DFT (r2SCAN) predicts that the Σ3 (111)[1-10] symmetric tilt grain boundary in fluorite NiSi2 (pulled along its normal at 0 K with the lateral lattice held, 30-site bicrystal 3.8 Å across at its narrowest with boundaries 16 Å apart, 450 eV cutoff) has a mean lateral stress (at the highest normal stress, tension positive) of 7.3 GPa and a shear stress on the boundary plane (at the highest normal stress) of 0.0 GPa.
DFT (r2SCAN) gives the Σ35 (513)[11-2] symmetric tilt grain boundary in fcc Cu (pulled along its normal at 0 K with the lateral lattice held, 40-site bicrystal 4.4 Å across at its narrowest with boundaries 12 Å apart, 450 eV cutoff) (remark: a rearranged structure's, as its atoms slid first) a mean lateral stress (at the highest normal stress, tension positive) of 12.4 GPa and a shear stress on the boundary plane (at the highest normal stress) of 0.0 GPa.